{"compound": "Cs2NaTiBr6", "space_group": "Fm-3m, cubic", "method": "PET-OMat-S (machine-learned potential)", "polycrystalline longitudinal sound velocity [km s⁻¹]": 2.575, "speed of sound (shear waves, polycrystal) [km s⁻¹]": 1.423, "elastic-constant Debye temperature TD [K]": 144.7}
{"compound": "ordered In0.5Ga0.5Se0.5Te0.5", "system": "freestanding sheet", "method": "HISS", "calculated maximum gap around the Fermi energy [eV]": 1.515, "calculated E_gap (HOMO-LUMO) [eV]": 1.515}